Computed values

ZrCl4 on the fluorinated rutile SnO2(110) surface carrying 4.7 terminal and 4.7 bridging F atoms per nm² (intact molecule, surface coverage 0.78 nm^-2) was studied in RPBE-D3//r²SCAN+rVV10 (remark: not checked against measurements; partly dissociated, with a bond stretched by over 18%; depends on the slab's thickness; a bond of the surface opens), where its electronic adsorption energy ΔE_ads, exothermic negative equals -0.80 eV. RuO4 adsorbed on α-cristobalite SiO2(101) with 4.9 single silanols per nm² (coverage 0.61 per nm², intact) was studied in CCSD(T)-corrected RPA+rSE//r²SCAN+rVV10 (remark: not checked against measurements), where its electronic adsorption energy ΔE_ads, exothermic negative equals -0.42 eV. COS over Ru(0001) partly covered by a (2×2) O adlayer of one-quarter monolayer in hcp threefold hollows (intact molecule, surface coverage 0.99 nm^-2) was studied in vdW-DF2 (remark: not checked against measurements; partly dissociated, with a bond stretched by over 18%; at best metastable, as a reacted form is lower in r2SCAN+rVV10), where its electronic adsorption energy ΔE_ads, exothermic negative equals -0.51 eV. Within rev-vdW-DF2, H2 adsorbed on Rh(111) precovered with 2.5 (Cp) per nm² (1.57 nm² cell) (remark: this method missed its lab check on clean surfaces; an adsorbed state may be short-lived) is found to have an adsorbate binding energy (negative = attractive) of -0.22 eV. SiH2Me2 adsorbed on hydroxylated α-Al2O3(0001), with 15.3 bridging OH per nm² (intact molecule, surface coverage 0.73 nm^-2) was studied in RPBE-D3//r²SCAN+rVV10 (remark: not checked against measurements), where its electronic adsorption energy ΔE_ads, exothermic negative equals -0.47 eV. SiMe3(NEt2) adsorbed on amorphous Si2N2O with 1.7 NH2, 3.4 OH and 3.4 NH per nm² (intact molecule, surface coverage 0.85 nm^-2) was studied in rev-vdW-DF2//r²SCAN+rVV10 (remark: not checked against measurements; one small patch, and a learned potential made the glass; the surface is metastable, as it has a lower form), where its electronic adsorption energy ΔE_ads, exothermic negative equals -0.72 eV. Al(N(CH3)2)2(MeCp) adsorbed on Al/Sc-terminated Al3Sc(111) was studied in RPBE//rev-vdW-DF2 (remark: the same calculation in rev-vdW-DF2 missed its lab check), where its adsorbate binding energy (negative = attractive) equals -0.10 eV and its E_f (vs. Al(s), CH4(g), NH3(g), H2(g)) equals 11.54 eV. Within HSE06-D3//r²SCAN+rVV10, HfCl4 adsorbed on hydroxylated monoclinic HfO2(001), with 7.6 bridging OH per nm² (coverage 0.95 per nm², intact) (remark: not checked against measurements; partly dissociated, with a bond stretched by over 18%) is found to have an electronic adsorption energy ΔE_ads, exothermic negative of -3.06 eV. Within optB88-vdW//rev-vdW-DF2, adsorbed CH3CCH on the Si-terminated (011) facet of IrSi (axes chosen so that b < a < c) (remark: the same calculation in rev-vdW-DF2 missed its lab check) is found to have an adsorbate binding energy (negative = attractive) of -1.98 eV and a formation energy ΔE_f with respect to gaseous CH4 and H2 of 2.79 eV. trifluoroacetylacetone (enol) adsorbed on Si(100)-(2×1), with one OH and one H on each dimer, and every OH on the same side of the row (coverage 0.85 per nm², intact) was studied in RPBE-D3//r²SCAN+rVV10 (remark: not checked against measurements; at best metastable, as a reacted form is lower in r2SCAN+rVV10), where its electronic adsorption energy ΔE_ads, exothermic negative equals -0.55 eV. Within rev-vdW-DF2, MoH2Cp2 adsorbed on Mo(110) precovered with 4.6 NH per nm² (slab cell with a surface area of 1.75 nm²) (remark: this method missed its lab check on clean surfaces) is found to have an adsorbate binding energy (negative = attractive) of -3.85 eV. EtCOOH adsorbed on bare Ge(100), with buckled dimers (p(2×2)) (intact molecule, surface coverage 0.78 nm^-2) was studied in ωB97M-V//r²SCAN+rVV10 (remark: the same calculation in r2SCAN+rVV10 missed its lab check), where its electronic adsorption energy ΔE_ads, exothermic negative equals -1.08 eV. Within rev-vdW-DF2, Co(CO)3(NO) adsorbed on Si-terminated CoSi2(111) precovered with 2.7 O per nm² (1.12 nm² cell) (remark: this method missed its lab check on clean surfaces; the surface itself rearranges) is found to have an adsorbate binding energy (negative = attractive) of -0.51 eV and a shift in adsorption energy vs. the clean surface (positive if weaker) of -0.12 eV. Within r²SCAN+rVV10, BuNH2 adsorbed on bare monoclinic WO3(001) (coverage 0.92 per nm², intact) is found to have an electronic adsorption energy ΔE_ads, exothermic negative of -1.88 eV. MoOCl adsorbed on Si-terminated Mo3Si(110) was studied in rev-vdW-DF2 (remark: this method missed its lab check), where its adsorbate binding energy (negative = attractive) equals -5.20 eV and its E_f (vs. Mo(s), HCl(g), H2O(g), H2(g)) equals -1.75 eV. Within ωB97M-V//r²SCAN+rVV10, N2H4 on 1 ML OH-capped 4H-SiC(0001) (one OH atop each top Si) (intact molecule, surface coverage 1.02 nm^-2) (remark: not checked against measurements; an idealized termination) is found to have an electronic adsorption energy ΔE_ads, exothermic negative of -0.51 eV.